Simulation summary

1. gaseous Co(allyl)(CO)3, name: (allyl)tricarbonylcobalt: ωB97M-V//ωB97X-D3(BJ) (remark: not checked against measurements; the double hybrid and the other functionals disagree) vertical ionization energy 7.48 eV, adiabatic ionization energy 6.75 eV, adiabatic electron affinity (the anion is rearranged) 0.65 eV
2. isolated neutral P–Fe atom pair, lowest state found, φ defined by V(r) = (Z_1Z_2e²/4πε_0r)φ(r): scalar-relativistic r2SCAN (remark: not checked against measurements) screening function (1.1 Å apart) 0.00674, screening function (1.2 Å apart) 0.00451, screening function (1.3 Å apart) 0.00287, screening function (1.4 Å apart) 0.00165, screening function (1.5 Å apart) 0.000775, screening function (1.6 Å apart) 0.000167
3. Zn-doped monoclinic Hf₀.₅Zr₀.₅O₂ (P21/c) with Zn on 3.12% of cation sites and charge-compensating vacancies on 1.56% of O sites, fully relaxed, single Zr₁₆Hf₁₅ZnO₆₃ SQS: r2SCAN (remark: not checked against measurements) shortest edge of the pseudocubic cell 5.139 Å, middle edge of the pseudocubic cell 5.193 Å, longest edge of the pseudocubic cell 5.315 Å
4. Al (Fm3̄m), substitutional-interstitial Mg-O pair (Mg on the Al site), 108-atom host supercell: r2SCAN Mg-O distance (in the most stable configuration found) 1.96 Å
5. Mn on Hf's site in free-standing monolayer 1T-HfS2: HSE06 (remark: such sites, shapes and spins missed their lab check) net spin moment (charge +2) 3 μB, distance from the Mn atom to its nearest neighbour, S (charge +2) 2.35 Å, Bader charge of the Mn atom (charge +2) 1.34 e, net spin moment (charge +1) 4 μB, distance from the Mn atom to its nearest neighbour, S (charge +1) 2.38 Å, Bader charge of the Mn atom (charge +1) 1.32 e
6. formation of the FeF₂⁺/F⁻ ion pair in electron collisions with free FeF₃ molecules: PBE0-D3(BJ)//ωB97X-D3(BJ) (remark: not checked against measurements) thermochemical threshold energy at 0 K 10.97 eV
7. monoclinic HfO₂, mercury-on-hafnium substitution (Hg(Hf)), spin-polarized, total moment 0 μB at charge state 0 and 1 μB at charge state -1: HSE06 + one-dimensional multiphonon theory (remark: a lower electronic state was found; the carrier changes its orbital on the way; one vibration describes it poorly; the host also self-traps holes; near or past the s-wave limit, so it only shows fast capture; such values missed their lab check badly, and real capture can be far faster) direct multiphonon capture cross-section at 300 K (hole capture at charge -1) 1.1e-13 cm², direct multiphonon capture cross-section at 150 K (hole capture at charge -1) 2.4e-13 cm², direct multiphonon capture cross-section at 450 K (hole capture at charge -1) 6.1e-14 cm², direct multiphonon capture coefficient at 300 K (hole capture at charge -1) 7e-07 cm³/s, activation energy of the capture cross-section near 300 K (hole capture at charge -1) -0.03 eV
8. gas-phase dissociation P(tBu)Cl2⁺ → PCl2⁺ + tBu: ωB97M-V//ωB97X-D3(BJ) (remark: not checked against measurements) dissociation energy at 0 K 2.59 eV
9. Si-terminated NbSi₂(101̄2) surface with one Si atom at 0.4 Å depth replaced by N, off-site relaxation of N: rev-vdW-DF2 (remark: this method missed its lab check on pure metals) substitution energy (N taken from gaseous NH3 minus 3/2 H2, Si returned to solid Si) 1.04 eV, segregation energy (from the like site 4.1 Å deep, negative if this site is favored) -1.95 eV
10. Au single atom on pristine 1H-phase TaS₂ monolayer, free-standing: RPBE on rev-vdW-DF2 geometries (remark: not checked against measurements) barrier to pass through the sheet from where it lands 3.43 eV
11. ZnInGaO₄ (R3m), phosphorus-on-indium substitution (P(In)), modeled as ordered, q = +2 defects at 1E20/cm³, no phonon scattering by electrons or holes: r2SCAN + T-matrix and Boltzmann transport (remark: this method missed its lab check on dopants that give free carriers; the defect's scattering is probably a little low; the real, disordered material conducts heat much less well) mean phonon-defect scattering rate from the force-constant change alone (0.5 THz) 0.021 ns⁻¹, mean phonon-defect scattering rate from the force-constant change alone (1 THz) 0.34 ns⁻¹, mean phonon-defect scattering rate from the force-constant change alone (1.5 THz) 1.9 ns⁻¹, mean phonon-defect scattering rate from the force-constant change alone (2 THz) 8.2 ns⁻¹, mean phonon-defect scattering rate from the force-constant change alone (3 THz) 84 ns⁻¹, mean phonon-defect scattering rate from the force-constant change alone (4 THz) 89 ns⁻¹
12. amorphous In-Ga mixed oxide with a molar In-to-Ga ratio of 3:1, In atom (bonded to 5 O; 3.02 Å from the defect) at an O vacancy holding two H (charge 0; as two H on metals; the missing O was bonded to 1 In and 2 Ga; nearest metals Ga at 1.9 Å, Ga at 2.0 Å, In at 2.3 Å, In at 3.2 Å and Ga at 3.2 Å): r2SCAN (remark: such values missed their lab check, which had only other elements; a learned potential made the glass; the sign means little, as η is near 1) quadrupole coupling C_Q of ¹¹⁵In 188 MHz, field-gradient asymmetry η 0.93